tetragonal SrAgIn2Sn in I4mm by HSE → calculated band gap E_g 0.00 eV
BaSrNi2S6 in P-6m2, 1 + 1 superlattice by MN12-SX (remark: doubtful) → calculated band gap E_g 0.69 eV
hexagonal Sc2InS in P63/mmc by LDA (VWN) → calculated band gap E_g 0.00 eV
monoclinic Pd6CuAuIn2 in C2, superlattice with a 1 + 1 repeat by r2SCAN+SOC → calculated band gap E_g 0.00 eV
tetragonal Hf2SiGeO8 in I-4m2, superlattice with a 1 + 1 repeat by PBE0 → calculated band gap E_g 7.70 eV
monoclinic PbSeS in P2/m, superlattice with a 1 + 1 repeat by GW (G0W0@HSE06) → calculated band gap E_g 1.07 eV
hexagonal InAlSb2 in P63mc by HSE → calculated band gap E_g 0.00 eV